Computed values

According to PET-OMat-S (machine-learned potential), the point defect Li(Pb) in tetragonal PbO (space group I4/m) (1 of 12 replaced) (remark: doubtful: it includes the strain energy of another functional's geometry) has a substitution energy of -0.6 eV. According to PBEsol, cubic ordered InSb₀.₂₅P₀.₇₅ (space group P4̄3m) has a longitudinal speed of sound in a polycrystal of 4.312 km/s, a transverse speed of sound in a polycrystal of 2.311 km/s and an elastic Debye temperature of 254.4 K. According to HSE06, the point defect Mo(Ge) in tetragonal GeSe₂ (space group I4̄2d) (1 of 10 replaced) has a lattice constant a of 6.002 Å, a lattice constant c of 9.667 Å, a mean distance from the doped site to its 4 nearest neighbours of 2.357 Å and a change in volume per atom of 1.244 %. According to r2SCAN, Rh2AgAu3Zn6 (space group I4mm) has a calculated band gap of 0.0 eV. According to DD-PBE0, Ti substituting for Al in GaAlSb2 (space group I-42d) (1 in 10) has a calculated widest gap near the Fermi level of 0.737 eV, a calculated gap between filled and empty levels of 0.737 eV, a net spin moment of the cell of 1 μB and a largest spin moment on one atom of 0.897 μB. At the optPBE-vdW level, the point defect Ni(Pd) (next to 6 In and 3 U) in hexagonal InPdU (space group P6̄2m) (dopant: Ni, 11.1%) shows a density of states within about 0.4 eV of the Fermi level of 2.012 states/eV per atom, a spin polarisation near the Fermi level of 69.97 %, a net spin moment of the cell of 20.92 μB and a largest spin moment on one atom of 2.201 μB. At the r2SCAN level, tetragonal ordered BeSn₀.₅Si₀.₅P₂ (space group I4̄) shows a hole mass (harmonic mean over directions) of 0.271 m_e. According to HSE06, Br substituting for Se (site 1 of 2) in Zn3Se2Te (space group P3m1) (1 in 8) has a calculated widest gap near the Fermi level of 1.295 eV and a calculated gap between filled and empty levels of 0.000 eV.